DFT results

splitting of the IrF adsorbate into iridium and fluorine adatoms on the silicon-terminated (011) face of IrSi (unit-cell edges b < a < c) | harmonic transition-state theory on RPBE//rev-vdW-DF2 (remark: the saddle has no imaginary mode on a rigid slab; an earlier saddle may be higher) | log10 of the forward rate constant in s⁻¹ (200 °C): 7.0 | log10 of the forward rate constant in s⁻¹ (300 °C): 7.9 | log10 of the forward rate constant in s⁻¹ (400 °C): 8.5 | log10 of the backward rate constant in s⁻¹ (300 °C, per site at unit coverages): 0.0
BaRu4Sb12 in Im-3, r2SCAN structure | HSE06 | ballistic conductance per area (across the (001) plane): 0.104 ×10¹⁵ S/m² | ballistic conductance per area (across the (110) plane): 0.108 ×10¹⁵ S/m² | ballistic conductance per area (across the (111) plane): 0.109 ×10¹⁵ S/m²
non-crystalline In-Zn oxide of metal composition In:Zn = 1:5, Zn atom (with a share of the trapped electrons; neighbours O at 1.89, 1.92 and 2.05 Å; nearest metal Zn at 2.77 Å; 2.34 Å from the defect) at interstitial H (charge -1; as a hydroxyl; nearest metals Zn at 2.3 Å, Zn at 2.3 Å, In at 2.5 Å, Zn at 2.6 Å and Zn at 2.6 Å) | HSE06 on r²SCAN geometries (remark: such values missed their lab check; a learned potential made the glass; it may ionize in a larger cell; metals trap two of the electrons, and in HSE06 such forms are almost never as stable as charge +1; includes a lasting rearrangement of the glass) | quadrupole coupling C_Q of ⁶⁷Zn: -28.0 MHz | field-gradient asymmetry η: 0.50
amorphous phase of InGaZnO$_4$ (270 K/ps quench), O atom (bonded to 2 In and 1 Zn; 3.17 Å from the defect) at interstitial H (charge +1; as a hydroxyl; nearest metals Zn at 2.5 Å, Zn at 2.5 Å, In at 2.7 Å, Ga at 3.0 Å and Ga at 3.0 Å) | LAK on r²SCAN geometries (remark: such values missed their lab check; a learned potential made the glass) | quadrupole coupling C_Q of ¹⁷O: 4.95 MHz